Simulation summary

[PET-OMAD-S (machine-learned potential)] matlockite (PbFCl) in P4/nmm, -1% biaxial strain in the (100) plane: E_strain = 0.909 meV atom⁻¹, mean in-plane stress (negative in compression) = -0.760 GPa
[GW (G0W0@LDA)] KCl: calculated electronic band gap = 8.0 eV [measured: band gap 8.5 eV (rock-salt, approximate)]
[PBE] LaScF6 in P2/m (remark: without LO-TO splitting): highest-frequency Γ mode without LO–TO splitting = 468 cm⁻¹
[PBEsol] cubic LaAlO3 in Pm-3m, +1.6% biaxial strain in the (001) plane (remark: doubtful): hole conductivity effective mass (directional harmonic mean) = 0.893 mₑ